First-principles data

AlCo (P2_13, No. 198); PBE; near-Fermi-level density of states (DOS, window half-width ≈ 0.2 eV) 0.753 states/eV per atom
LiSbO2 (P4mm, No. 99); PBE+D3(BJ); E_f -1.59 eV/atom